Simulation summary

Compound	Space group	Theory	Result	experiment
Rb$_{3}$W$_{2}$Cl$_{9}$	P6$_{3}$/mmc	r2SCAN+U+rVV10	energy of formation -1.64 eV/atom	Rb3W2Cl9 (phase not stated): formation enthalpy -2477 kJ/mol, or -1.834 eV/atom (298 K, combustion and solution calorimetry)
AcGaSe$_{3}$	C2/m	r2SCAN+rVV10 shifted to the HSE06 gap	refractive index at long wavelengths 2.61; electronic permittivity 6.80; refractive index at 589 nm 2.81; birefringence at long wavelengths 0.128; birefringence at 589 nm 0.162; onset of direct absorption at 1 per μm 2.66 eV	-
Fe$_{2}$Co	P4/mmm	DFT (r2SCAN)	unscreened plasma energy of free electrons 6.44 eV; least unscreened plasma energy over polarisations 6.32 eV; lowest plasmon 6.95 eV; sunlight absorbed by an opaque piece 38 %; daylight through a 10 nm film 23 %; width of hyperbolic range 0.00 eV	-
Sc2CrGa3	P63/mmc	DFT (r2SCAN)	interband ε2 (0.5 eV) 18; interband ε2 (0.75 eV) 40; interband ε2 (1 eV) 47; interband ε2 (1.25 eV) 29; interband ε2 (1.5 eV) 30; interband ε2 (2 eV) 20	-
Ba$_{3}$MgUS$_{6}$	R$\bar{3}$c	r2SCAN+rVV10	field gradient Vzz (Ba) 4.98 ×10²¹ V/m²; field gradient's asymmetry (Ba) 0.35; quadrupole coupling size (Ba) 28.4 MHz; highest NQR line (Ba) 14.5 MHz; field gradient Vzz (Mg) -0.47 ×10²¹ V/m²; field gradient's asymmetry (Mg) 0.00	-
La5YAu6	Immm	DFT (r2SCAN)	wavelength (dip in reflectance) 720 nm; reflectance (dip in reflectance) 56 %	-
Ni$_{2}$Fe$_{3}$W(PO$_{4}$)$_{6}$	R3	hybrid DFT (HSE06)	computed least direct gap 2.06 eV	-
Au$_{2}$Zn$_{3}$	Cmcm	DFT (r2SCAN)	resistivity times mean free path along worst axis 14.7 ×10⁻¹⁶ Ω m²	-
Ca$_{5}$AgO$_{6}$	C2/m	DFT (r2SCAN)	mean Bader basin volume (Ag) 16.8 Å³; mean Bader basin volume (Ca) 11.5 Å³; mean Bader basin volume (O) 14.9 Å³	-
CsTlCdSe2	C2/m	r2SCAN+rVV10	field gradient Vzz (Cd) -3.81 ×10²¹ V/m²; field gradient's asymmetry (Cd) 0.97	-
Hf$_{3}$N	R$\bar{3}$c	DFT (r2SCAN)	states at Fermi level with spin-orbit coupling 0.67 per eV per atom; cohesive energy with spin-orbit coupling 6.74 eV/atom	-
SrVF$_{5}$	C2/c	r2SCAN+U	bulk modulus 70 GPa	-
C$_{40}$H$_{32}$N$_{2}$O$_{4}$	P$\bar{1}$	hybrid DFT (HSE06)	computed band gap 4.80 eV	-
HfPt$_{6}$In	P4/mmm	DFT (r2SCAN)	permittivity at 633 nm (ε1) 5.5; permittivity at 633 nm (ε2) 35	-
C$_{5}$H$_{5}$AgO$_{4}$	C2/c	r2SCAN+rVV10	mean electron mass 2.80 m_e	-
In3TeI7	P3m1	r2SCAN+rVV10	energy above hull 18 meV/atom; cohesive energy 2.45 eV/atom; density 5.48 g/cm³; formation energy with spin-orbit coupling -0.566 eV/atom	-